We ran PET-OMat-S (machine-learned potential) on SrMnAlIn2 in P4/mmm (remark: not the ground state; without LO-TO splitting) and found that its highest optical phonon frequency at Γ is 405 cm^-1.

We ran HSE06+D3 on orthorhombic CIN in Pmmn and found that its average electron effective mass is 1.16 m_0.

When RbCoO6Br in P312 is calculated with PBEsol, the lowest zone-center optical phonon frequency (negative if imaginary) is 67.70 cm^-1.

We ran BEEF-vdW on cubic LuGaO3 in Pm-3m and found that its average electron effective mass is 0.52 m_0.

We ran WC on B2 MnPd (remark: not the ground state; doubtful) and found that its Fermi-surface average of vF is 4.938 10⁵ m/s.

When tetragonal Cu4AgAl5 in P4/mmm (under uniaxial strain of +2.4% in the [110] direction) is calculated with r2SCAN (remark: doubtful: the cells may differ in a second way, such as a distortion that only some of them made, so their differences needn't come from the stated change), the cell length a is 2.887 Å, the lattice parameter c is 16.42 Å, the shortest center-to-vertex distance in the Cu coordination polyhedron is 2.555 Å, the distance from Cu to its farthest first-shell neighbor is 2.887 Å and the mean transverse strain ε_trans is -1.367 %.

We ran HSE06 on Ca2Lu3ScO8 in Cm and found that its mean distance d_avg of the 6 nearest atoms from the Lu site is 2.236 Å.

We ran HSE06 on cubic CaLaAuCd in F-43m and found that its theoretical band gap Eg is 0.0 eV.